Computed values

| Crystal | Symmetry | Functional | Remark | Result |
|---|---|---|---|---|
| Ba6ZrSe8 | Fm-3m, #225 | optB88-vdW | - | hole conductivity effective mass (directional harmonic mean) 0.582 m_e |
| LaZnAsO | R-3m, #166 | DFT (PBEsol) | - | hole conductivity effective mass (directional harmonic mean) 0.352 m_e; isotropic shear modulus μ (Hill approximation) 45.60 GPa; polycrystalline Young's modulus (Hill) 117.4 GPa; C11 166.6 GPa; C12 63.66 GPa |
| Cu2CdSiSe2Te2 | Fmm2, #42 | DFT (r2SCAN) | - | hole conductivity effective mass (directional harmonic mean) 0.276 m_e |
| Al2GeS | I-42d | DFT (r2SCAN) | - | hole conductivity effective mass (directional harmonic mean) 0.555 m_e |
| GeSi4C4Sn | I-4, #82 | mBEEF | doubtful | hole conductivity effective mass (directional harmonic mean) 0.681 m_e |
| GaAl3PSb3 | Cm, #8 | PBEsol+D3(BJ) | - | hole conductivity effective mass (directional harmonic mean) 0.158 m_e |
| Mg2Cd4SeTe5 | P3m1, #156 | DFT (LDA) | - | hole conductivity effective mass (directional harmonic mean) 0.212 m_e |
| Pb5HgSe3Te3 | P3m1, #156 | DFT (LDA) | doubtful: the gap is so narrow that the bands may be inverted | hole conductivity effective mass (directional harmonic mean) 0.335 m_e |
| Mg2Cd2SeS3 | Imm2 | mBJ | - | hole conductivity effective mass (directional harmonic mean) 0.532 m_e |
| Sr2CaSSe2 | C2/c, #15 | revTPSS | - | hole conductivity effective mass (directional harmonic mean) 0.497 m_e |
| InGa4N5 | I-4m2 | DFT (r2SCAN) | doubtful | hole conductivity effective mass (directional harmonic mean) 0.341 m_e |
| ZnReO3 | R-3, #148 | DFT (PBEsol) | doubtful | hole conductivity effective mass (directional harmonic mean) 1.205 m_e |